We ran DFT-HSE06 on an Al atom (bonded to 5 O at 1.80 to 1.92 Å; 0.8 Å into the amorphous Al2O3 from the interface) in a stack of orthorhombic HfO2(100) film on an amorphous Al2O3 substrate (remark: one small model of the interface) and found that its ground-state Al partial charge from intrinsic atomic orbitals is 1.27 e. We ran DFT-HSE06 on an Al atom (bonded to 4 O at 1.73 to 1.82 Å; 0.9 Å into the amorphous HfO2 from the SiO2/HfO2 interface nearest the channel's lower face) in a stack of Al-doped HfO2/SiO2/Si(001) (remark: one small model of the interface) and found that its ground-state Al partial charge from intrinsic atomic orbitals is 1.32 e. We ran DFT-HSE06 on an Al atom (bonded to 4 O at 1.79 to 1.84 Å; 2.2 Å from the defect's centre; 4.6 Å into the amorphous Al2O3 from the interface) at an O vacancy (charge +2; 4.5 Å into the amorphous Al2O3 from the interface) in a stack of Al2O3/cation-terminated In0.5Ga0.5As(001) (remark: one small model of the interface; the alloy is an ordered stand-in) and found that its ground-state Al partial charge from intrinsic atomic orbitals is 1.37 e. When an Al atom (bonded to 5 O at 1.79 to 1.91 Å; 5.3 Å into the amorphous Al2O3 from the interface) in a stack of Al2O3 on InAs(001) with In termination is calculated with DFT-HSE06 (remark: one small model of the interface), the ground-state Al partial charge from intrinsic atomic orbitals is 1.34 e. When an Al atom (bonded to 5 O at 1.76 to 1.90 Å; 4.4 Å from the defect's centre; 0.3 Å into the amorphous Al2O3 from the interface) at interstitial H (charge +1; 1.6 Å into the amorphous Al2O3 from the interface) in a stack of a-ZrO2 on a-Al2O3 is calculated with DFT-HSE06 (remark: one small model of the interface), the ground-state Al partial charge from intrinsic atomic orbitals is 1.18 e. We ran DFT-HSE06 on an Al atom (bonded to 4 O at 1.75 to 1.81 Å; 2.1 Å from the defect's centre; 2.0 Å into the amorphous Al2O3 from the interface) at an O vacancy (charge +2; 1.2 Å into the amorphous Al2O3 from the interface) in a stack of amorphous Al2O3 on bixbyite In2O3(001) (remark: one small model of the interface) and found that its ground-state Al partial charge from intrinsic atomic orbitals is 1.37 e. When an Al atom (bonded to 6 O at 1.80 to 2.19 Å; 2.0 Å into the amorphous Al2O3 from the interface) in a stack of Al2O3 on GaAs(001) with Ga termination is calculated with DFT-HSE06 (remark: one small model of the interface), the ground-state Al partial charge from intrinsic atomic orbitals is 1.27 e. When an Al atom (bonded to 4 As at 2.45 to 2.46 Å; 0.7 Å into the AlAs from the interface) in a stack of AlAs/GaAs(001) with the AlAs coherently strained to the substrate is calculated with DFT-HSE06 (remark: one small model of the interface), the ground-state Al partial charge from intrinsic atomic orbitals is 0.32 e. When an Al atom (bonded to 4 O at 1.77 to 1.85 Å; 3.9 Å into the amorphous Al2O3 from the interface) in a stack of non-crystalline Al2O3 on the (-201) plane of beta-phase Ga2O3 is calculated with DFT-HSE06 (remark: one small model of the interface; the glass has partly ordered), the ground-state Al partial charge from intrinsic atomic orbitals is 1.35 e. We ran DFT-HSE06 on an Al atom (bonded to 3 O at 1.75 to 1.85 Å and 1 N at 1.88 Å; 3.6 Å from the defect's centre; 0.8 Å into the amorphous Al2O3 from the interface at the N face (000-1) of Al0.25Ga0.75N) at an O vacancy (charge 0; 2.9 Å into the amorphous Al2O3 from the interface at the N face (000-1) of Al0.25Ga0.75N) in a stack of Al2O3 on Al0.25Ga0.75N(0001) (remark: one small model of the interface; the glass has partly ordered) and found that its ground-state Al partial charge from intrinsic atomic orbitals is 1.26 e.